## tetragonal BaPtHgIn<sub>2</sub> [I4mm, no. 107]
r2SCAN+rVV10 results
energy of formation: -0.6 eV/atom